First-principles data

At the DFT (PBEsol) level, Ra2ZrO4 (space group I4/mmm) shows a cell volume per atom of 17.5 Å3/atom.
At the DFT (r2SCAN) level, a TiCaF<sub>6</sub>(001) slab (space group Fm-3m, No. 225) (film 12.3 angstroms in thickness) shows a computed band gap of 5.06 eV.
At the r2SCAN+SOC level, gold incorporated on the silver sublattice in Ga<sub>2</sub>AgRhLa (space group Cmme, No. 67) (substitution level 1/6) (remark: doubtful: it includes the strain energy of another functional's geometry) shows a substitution energy of -1.06 eV.
At the DFT-LDA level, the (110) surface of RhZnSb (space group F-43m) (8.6 Å film) shows a workfunction of 4.84 eV.